| Formula | Space group | Method | Formation energy [eV atom⁻¹] |
|---|---|---|---|
| Rh4Pt3Sn intermetallic | C2/m, #12 | r2SCAN | -0.1 |
| Be2 Mg1 O6 Te1 | C2/c, #15 | r2SCAN | -2.2 |
| Cs3NpF6 | C2/m | r²SCAN+U | -3.4 |
| Nb2CuSn intermetallic | P4/mmm, #123 | r2SCAN | -0.1 |
| VCrB3 | Cmcm | r2SCAN | -0.6 |
| NbFePt4 intermetallic | C2/m, #12 | r2SCAN | -0.5 |
| At1 Br3 Zr1 | Cc, #9 | r²SCAN+rVV10 | -1.4 |
| Ca3AgIn3Si2 (calcium silver indium silicide) | P-62m, #189 | r2SCAN | -0.5 |
| Ni5CuIn2 intermetallic | Pbam, #55 | r2SCAN | 0.0 |
| Zr2ON2 | P1 | r2SCAN | -2.4 |
| CeMgGa intermetallic | P-62m, #189 | r2SCAN | -0.5 |
| Ag6InF12 (silver indium fluoride) | R-3, #148 | r2SCAN | -1.6 |
| Cd2 F2 O3 Se1 | Pnma, #62 | r2SCAN | -1.6 |
| PrNiGa intermetallic | Pnma, #62 | r2SCAN | -0.6 |
| RaCaSn intermetallic | Pnma, #62 | r2SCAN | -0.7 |
| Na2MgMnCl6 (sodium magnesium manganese chloride) | R3, #146 | r²SCAN+U | -1.9 |
| K2Rh3S4 (potassium rhodium sulfide) | Fmmm, #69 | r2SCAN | -0.8 |
| SrMnCl5 (strontium manganese chloride) | C2/c, #15 | r²SCAN+U+rVV10 | -1.9 |
| KLiPu2O4 (potassium lithium plutonium oxide) | Cmcm, #63 | r2SCAN | -2.8 |
| ThRh2Ga intermetallic | P6_3/mmc, #194 | r2SCAN | -0.9 |
| K3Ag3ZnF8 (potassium silver zinc fluoride) | R-3m, #166 | r2SCAN | -2.1 |
| Fe3NiAl4 intermetallic | P4/mmm, #123 | r2SCAN | -0.3 |
| Ni15Te12O34Cl10 | P-1 | r²SCAN+U | -1.2 |
| Fr2AgBiCl6 (francium silver bismuth chloride) | Fm-3m, #225 | r²SCAN+rVV10 | -1.6 |